Computed values

## β-phase Si3N4(0001) with mixed surface termination, 6.0 NH2 plus 6.0 NH per nm², etch step (*N)2(*NH)SiF + HF(g) + NH3(g) → (*N)2SiF2···*NH2 + NH3(g) (HF adding across the Si-N back bond (to *NH), with NH3 as the proton's relay), surface unit cell of 1.50 nm²
rev-vdW-DF2//r²SCAN+rVV10 results
remark: not checked against measurements
E_coads of both molecules before reaction (negative if bound): -1.17 eV
E_rxn, isolated reactants to isolated products: 0.18 eV
energy of reaction from the isolated reactants to the adsorbed products, without desorption: -0.24 eV
energy of the desorbed gaseous product relative to its adsorbed state: 0.42 eV

## amorphous SiO2 surface with a coverage of 4.1 OH/nm², etch step (*O)Si(OH)3 + H2O(g) + H2O(g) → *OH + H2O(g) + Si(OH)4(g) (H2O breaking the last Si-O back bond, with a second H2O as the proton's relay; once the site has reacted with 2 H2O), initial d(Si-O) = 1.62, 1.63, 1.63, 1.63 Å at the reacting Si, 1.63 Å bond broken, cell area 1.45 nm²
HSE06-D3(BJ)//r²SCAN+rVV10 results
remark: not checked against measurements; one patch of a glass that a learned potential made; one site of one small amorphous model; the surface is metastable, as it has a lower form
E_coads (both molecules before reaction, negative when bound): -1.39 eV
E(separated products) − E(separated reactants): 0.80 eV
ΔE_rxn from isolated reactants to adsorbed products (before desorption): -0.89 eV
energy change on desorption of both gaseous product molecules: 1.69 eV